Calculated properties

* P21 HfZrO4(001) [ferroelectric hafnia (100)] on Fm-3m LiCl(100): r2SCAN+rVV10 work of separation per unit area 1.15 J/m^2, smallest cross-interface atomic separation 1.86 angstrom, dipole-induced potential shift at the interface 0.97 eV
* GaN/In₀.₀₆₂₅Al₀.₄₃₇₅Ga₀.₅N heterojunction, coherently strained to (0001)-oriented GaN: HSE06 with spin–orbit coupling conduction band offset of the second layer with respect to the first layer 0.317 eV, computed bandgap of the first layer 3.223 eV, computed bandgap of the second layer 3.827 eV
* rock-salt HoAs(100)/β-Ta₂N(112̄1̄) interface: r2SCAN+rVV10 work of separation per unit area 2.05 J/m^2, smallest cross-interface atomic separation 2.42 angstrom, CPD -0.34 eV
* Pb(001)/TiO₂(101) (anatase structure) interface: r2SCAN+rVV10 with HSE06 band edges electron injection barrier 0.21 eV
* amorphous Ga₀.₆Ti₀.₄O₁.₀₃N₀.₄₄/GaN: r2SCAN with hybrid band edges (remark: a learned potential made the glass; this method failed a lab check: barrier for electrons) ΔEc (insulator relative to the semiconductor) 0.783 eV
* Ir(111)/Mo₂N(001) (anti-anatase structure) interface: r2SCAN+rVV10 (remark: this method failed its lab check) interface separation energy 4.26 J/m^2, min(W_sep, 2γ_metal) 4.26 J/m^2, Young–Dupré contact angle 62 degrees
* Si(111) contacted by Ti₅Ge₃: r2SCAN with HSE06 band edges electron injection barrier 0.41 eV, hole injection barrier 0.71 eV
* cubic YN(100) with a rhombohedral BaTiF₆(112̄0) overlayer: r2SCAN+rVV10 with HSE06 band edges valence band offset of the film with respect to the substrate -5.89 eV, conduction band offset of the film with respect to the substrate -0.31 eV
* Au(111)/LiGaO₂(010) (β-NaFeO2 structure) interface: r2SCAN+rVV10 vertical distance across the interface 2.23 angstrom
* Re(0001)/ZnTiO₃(0001) (ilmenite structure) interface: r2SCAN+rVV10 with HSE06 band edges electron injection barrier 1.82 eV
* tetragonal ZnSnP₂(101) with a tetragonal ZnSiAs₂(101) overlayer, lattice match 2: r2SCAN+rVV10 with dielectric-dependent hybrid r2SCAN band edges (remark: not checked against measurements) valence band offset of the film with respect to the substrate 0.19 eV, conduction band offset of the film with respect to the substrate 0.18 eV
* cubic FeCo(110)/cubic C(110) interface: r2SCAN+rVV10 smallest cross-interface atomic separation 2.07 angstrom
* tetragonal AgTcO₄(001)/tetragonal Cu₂ZnGeS₄(001) interface: r2SCAN+rVV10 work of separation per unit area 0.71 J/m^2, smallest cross-interface atomic separation 2.05 angstrom, dipole-induced potential shift at the interface 0.84 eV
* rhombohedral AgInO₂(011̄2) with a cubic AgSbF₆(100) overlayer: r2SCAN+rVV10 with HSE06 band edges valence band offset of the film with respect to the substrate -1.57 eV, conduction band offset of the film with respect to the substrate 0.15 eV
* R-3m RbNdS2(0001) on Pmn21 Cu2ZnSiS4(010): r2SCAN+rVV10 work of separation per unit area 0.18 J/m^2, smallest cross-interface atomic separation 3.34 angstrom, dipole-induced potential shift at the interface -1.03 eV
* Pmn21 Cu2CdSiS4(010) on I4/mmm KrF2(101): r2SCAN+rVV10 with HSE06 band edges valence band offset of the film with respect to the substrate 2.40 eV, conduction band offset of the film with respect to the substrate 0.11 eV